Simulation summary

Crystal  Space group  System  Functional  Remark  Result
isolated neutral Rb–Tl diatomic system  -  lowest unrestricted SCF solution located  scalar-relativistic r²SCAN  -  expectation value of the S² operator with the atoms 1.4 Å apart 2.01; expectation value of the S² operator with the atoms 1.5 Å apart 2.01; expectation value of the S² operator with the atoms 1.6 Å apart 2.01; expectation value of the S² operator with the atoms 1.8 Å apart 2.01; expectation value of the S² operator with the atoms 2 Å apart 2.01; expectation value of the S² operator with the atoms 2.2 Å apart 2.01
aqueous cleavage of the Ge-Ge bond of GeH3-GeH3 (a cluster model of germanium) by OH⁻  -  3 additional explicit water molecules, 1 M etchant, direct pathway without adduct formation  LC-ωPBE-D3(BJ)/SMD//B3LYP-D4  this method missed its lab check; the change with temperature is unreliable; ωB97M-V's barriers for Ge and SiGe are far above those from measured etch rates  log10 k (Eyring, per bond, k in s⁻¹, 80 °C, 1 M etchant) -5.3
5-coordinated surface site of GaF3 (01-12)  -  reaction Ga* + 3 F* + 3 HCl(g) → Ga vacancy + GaCl3(g) + 3 HF(g) at a top Ga atom (originally bonded to 5 F), cell area 2.01 nm²  rev-vdW-DF2//r²SCAN+rVV10  r2SCAN+rVV10 missed its lab check on which materials etch  overall reaction energy per removed atom 2.62 eV
amorphous SiO2 with 4.1 OH per nm²  -  RuO4 adsorbed on a full inhibitor layer of benzotriazole (bound by benzotriazole + OH* → C6H4N3* + H2O; 2.1 per nm²), less one molecule per cell,, 1.45 nm² cell, gas at 10 Pa  transition-state theory on optB88-vdW//r²SCAN+rVV10  not checked against measurements; one patch of a glass that a learned potential made; the reference layer relaxed to a lower form; the slab has a lower form; with estimated vibrations  log10 θeq of the intact molecule at 250 °C, neglecting reactions -6.7
amorphous Al2O3 with 7.2 OH/nm²  -  reaction O-[C3H9Si]* + HfCl4 → O-HfCl3* + [C3H9Si]Cl at a full inhibitor layer of (dimethylamino)trimethylsilane (bound by SiMe3(NMe2) + H* → SiC3H9* + C2H7N; 2.7 per nm²), less one molecule per cell,, surface cell area 1.11 nm², p = 10 Pa  transition-state theory on ωB97M-V//r²SCAN+rVV10  not checked against measurements; one patch of a glass that a learned potential made; the slab has a lower form; with estimated vibrations  log k (base 10, k in s⁻¹) for the surface reaction from the adsorbed state at 250 °C -3.4
isolated neutral Ge–Rh diatomic system  -  lowest state found, a positive value means Rh is the positive end of the dipole  scalar-relativistic r²SCAN  -  electric dipole moment μ(r = 0.3 Å) -2.46 D; electric dipole moment μ(r = 0.35 Å) -0.55 D; electric dipole moment μ(r = 0.4 Å) 0.05 D; electric dipole moment μ(r = 0.45 Å) 1.95 D; electric dipole moment μ(r = 0.5 Å) -1.17 D; electric dipole moment μ(r = 0.6 Å) -2.15 D
amorphous In-Ga-Zn oxide (In:Ga:Zn = 4:1:1)  -  O atom (of a hydroxyl; neighbours Zn at 2.02 Å (which has 4 O), In at 2.25 Å (5 O), In at 2.40 Å (5 O); H at 0.992 Å; 0.99 Å from the defect) at interstitial H (charge +1; as a hydroxyl; nearest metals Zn at 2.5 Å, In at 2.6 Å, Ga at 2.6 Å, In at 2.7 Å and In at 3.0 Å), 1 eV broadening, energy scale calibrated to ZnO's measured peak  r²SCAN with a full core hole  such values missed their lab check; a learned potential made the glass  O K-edge absorption threshold (taken at a cross-section of 0.25 Mb) 533.38 eV; O K-edge XAS centroid (528–548 eV) 539.16 eV; X-ray absorption peak energy Ep (O K edge, 1st of 2 peaks) 535.3 eV; O K-edge NEXAFS peak energy (2nd peak out of 2) 537.5 eV
near-interfacial V_O defect with one F atom added, a-SiO2 on a-InGaZnO4, model #2  -  3.4 Å from interface 2 on the amorphous InGaZnO4 side  HSE06  one site in one model; not checked against measurements  Eb(F) at constant q = +1 (vs. free F atom, Eb > 0 means bound) 5.77 eV; binding energy Eb referenced to an isolated F atom, positive for a bound state, for the Fermi level at the conduction band minimum of amorphous InGaZnO4 5.20 eV
CsCl-type LiPd  Pm-3m  -  PBEsol + Boltzmann transport with electron-phonon scattering  the same calculation in r2SCAN missed its lab check on Hall coefficients for a constant mean free path  weak-field ordinary Hall coefficient at 295 K -0.724 ×10⁻¹⁰ m³/C; Hall mobility limited by electron-phonon scattering at T = 295 K 22 cm2/V·s
Mo(s) formation from Mo(PF3)6(g) and 6 H2(g) with 4 PF3(g), 2 PH3(g) and 6 HF(g) as by-products  -  -  optB88-vdW//rev-vdW-DF2  this method missed its lab check, putting depositions too far uphill  reaction energy (electronic) 6.24 eV; Gibbs free energy change at 200 °C for gaseous reactants and products each at 1 bar 1.84 eV; Gibbs free energy change at 300 °C for gaseous reactants and products each at 1 bar 0.91 eV; Gibbs free energy change at 400 °C for gaseous reactants and products each at 1 bar 0.00 eV
dissociative ionization of gas-phase WO2H2 by electron impact to give WO2H⁺ + H + 2e⁻  -  -  r²SCAN-D4//ωB97X-D3(BJ)  not checked against measurements  reaction threshold energy from thermochemistry at 0 K 12.42 eV
4H-carborundum  -  vacancy-assisted diffusion of substitutional N on C sites, path: the lowest for long-range travel within one plane, charge +2  r²SCAN  a rival form or path lies close; the pair may not be bound; the supercell may bias an open shell's anisotropy; not checked against measurements  lowest principal value of the migration dipole tensor, P_saddle − ⟨P_ground⟩ with the ground state averaged over its orientations (positive when it dilates the lattice) -8.6 eV; middle principal value of the elastic dipole difference between the transition state and the orientational average of the ground state, positive for expansion 0.9 eV; max. principal value of the migration dipole tensor, transition state minus orientational average of the ground state (> 0 for expansion) 23.9 eV
aqueous oxidation of the Si-Si bond of Si(SiH3)(CH3)(OH)-SiH3 (a cluster model of silicon with carbon) by peracetic acid  -  +3 explicit H₂O, c(etchant) = 1 mol/L, stepwise oxidation, alternative to the most favorable path found  ωB97M-V/SMD//B3LYP-D4  this method missed its lab check  Gibbs free energy barrier at 25 °C (largest rise from the reactants or any preceding minimum) 101.4 kJ/mol
orthorhombic titanium disilicide  Fddd  (131)-oriented surface, outer planes as cut: TiSi2/TiSi2/TiSi2/TiSi2 at depths of 0.0/0.6/2.3/2.9 Å, axes: 4.8 × 8.3 × 8.5 Å  r²SCAN+rVV10//rev-vdW-DF2  not checked against measurements  surface energy 2.05 J m⁻²
reaction Ru(dmbd)(CO)3* + O* → Ru(CH3C(CH)C(CH2)CH3)(CO)3* + OH* on Ru(0001) precovered with 5.0 O per nm²  -  1.59 nm² cell, dmbd: 2,3-dimethylbutadiene  harmonic transition-state theory on rev-vdW-DF2  this method missed its lab check on clean surfaces' barriers; may be too fast, as any rise to the separated fragments isn't counted  log10 of the site-normalized forward rate constant in s⁻¹ at unit coverages, 200 °C -1.0; log10 of the site-normalized forward rate constant in s⁻¹ at unit coverages, 300 °C 1.6; log10 of the site-normalized forward rate constant in s⁻¹ at unit coverages, 400 °C 3.4
the reaction Al(CH3)2(Cp)* → Al(CH3)(Cp)* + CH3* on Al/Sc-terminated Al3Sc(111)  -  -  r²SCAN+rVV10//rev-vdW-DF2  the same calculation in rev-vdW-DF2 missed its lab check  energy barrier for the surface reaction from the adsorbed initial state 0.43 eV; ETS − E(gas-phase reactant) -0.99 eV